BaAu2InS4 (space group #23); r2SCAN+rVV10; computed VBM–CBM gap 0.00 eV